Computed values

Formula; Symmetry; System; Method; Energy of formation [eV/atom]; experimental value
monoclinic LaLu(BO3)2; P2_1/m; -; PBE; -3.02; -
LaAu2Ge2; I4/mmm; no spin; r2SCAN; -0.64; -
monoclinic Cs2Sb4O7; C2; -; r2SCAN; -1.47; -
trigonal Ta2NSe2; P-3m1; -; r2SCAN+rVV10; -1.00; -
orthorhombic Bi3IrBr2; Cmcm; -; PBE; -0.34; -
orthorhombic K3VS4; Cmc2_1; -; PBE; -1.17; -
tetragonal Li3TlI4; I-42m; -; HSEsol; -1.14; -
orthorhombic Fe8Rh3Al; Imm2; -; r2SCAN; -0.27; -
SrIr2In3; P6/mmm; no spin; r2SCAN; -0.36; -
tetragonal KMnTe2; I-4m2; -; PBE; -0.45; -
orthorhombic K5Mo11O31; Amm2; -; r2SCAN; -2.18; -
NaNbO3 (phase Q); -; -; r2SCAN; -2.74; NaNbO3 (orthorhombic, Pbcm): formation enthalpy = -1287 kJ/mol (298 K)
ScZrIn2; P4/mmm; -; r2SCAN; -0.49; -
tetragonal RbNaTa2O6; P4/mmm; -; r2SCAN; -2.85; -
orthorhombic BaAuF; Pnma; -; r2SCAN; -2.39; -
orthorhombic Eu2HOBr; Cmme; -; r2SCAN; -2.11; -